1. monoclinic Ba₂Ni(OH)₆ (P2₁/c, No. 14): r²SCAN+U largest atom-resolved magnetic moment 1.71 Bohr magnetons, spontaneous magnetization 0.00 T, magnetic energy difference ΔE = E_other − EFM (lowest-energy other order) -2 meV per magnetic atom
2. monoclinic CsCr₂Te₄ (P2/m, No. 10): r²SCAN+DMFT at 600 K with a fixed double counting sensitivity of the electrical resistivity to a factor-of-ten decrease in the assumed scattering rate 50 %
3. tetragonal Li₄Ca₃ (I4/mmm, No. 139): vdW-DF-cx crystal density 1.19 g/cm3, ΔE vs. competing phases 10 meV per atom, total DOS at the Fermi energy 0.88 per eV per atom
4. CsAu4Bi4 (P42/nmc): r²SCAN+rVV10 enthalpy of formation -0.1 eV atom⁻¹
5. orthorhombic MnTa₃Se₈ (Imm2, No. 44): r²SCAN+rVV10 enthalpy of formation -0.8 eV atom⁻¹
6. Pb5Zr2Ti3O15 (Pmm2): r2SCAN meta-GGA enthalpy of formation -2.6 eV atom⁻¹
7. tetragonal Hg(CN)₂ (I4̄2d, No. 122): r²SCAN+rVV10 calculated band gap 4.9 eV
8. sulvanite-type copper vanadium telluride, temperature: 300, mass of: V, mass: 180.9: Boltzmann equation in r²SCAN, with V's mass set to 180.9 average lattice thermal conductivity at 300 K (BTE, r2SCAN) with the atomic mass of one element changed 5.70 W m-1 K-1, lattice thermal conductivity along the most conductive direction at 300 K (BTE, r2SCAN, atomic mass of one element changed) 5.70 W m-1 K-1, lowest directional κL at 300 K (r2SCAN, phonon BTE, mass of one element altered) 5.70 W m-1 K-1, r2SCAN-BTE phonon thermal conductivity anisotropy factor (highest/lowest direction) at 300 K after changing the atomic mass of one element 1.00, r2SCAN BTE isotope-pure κph at T = 300 K, averaged over directions, with one element assigned a different mass 5.76 W m-1 K-1, average phonon linewidth-to-frequency ratio at 300 K from the r2SCAN Boltzmann transport equation with the mass of one element modified 1.11 %
9. tetragonal Li₂PbGeS₄ (I4̄2m, No. 121): phonons at Γ and the response to a field (r²SCAN+rVV10) static permittivity entered in the AMSET transport calculation 66.0, effective polar phonon energy 20 meV
10. Cu2Te3 (Pmma), (100) surface: r2SCAN meta-GGA surface energy σ 0.2 J m⁻²
11. SiO2 (I-42d): Boltzmann equation in the hybrid HSE06 HSE06 BTE fraction of phonon thermal conductivity arising from intermode tunneling at 300 K 7.26 %, ratio of maximum to minimum directional lattice thermal conductivity at 300 K from the Boltzmann transport equation with HSE06 1.05, min. principal κL (300 K, BTE, HSE06) 8.26 W m-1 K-1, HSE06-BTE average phonon linewidth normalized by frequency at 300 K 3.39 %, directionally averaged HSE06 κL at 300 K 8.55 W m-1 K-1 [lab value: SiO2 (amorphous, vitreous silica): thermal conductivity = 1.38 W/(m K) (298 K)]
12. tetragonal Ba₂Nb₅O₉ (P4/mmm, No. 123): r2SCAN meta-GGA bandwidth of hyperbolic dispersion 0.46 eV, C* 14, lightness in CIE L*a*b* colour space 64, colour coordinate a* -1, CIELAB yellow-blue coordinate b* 14, lowest principal plasma energy 1.24 eV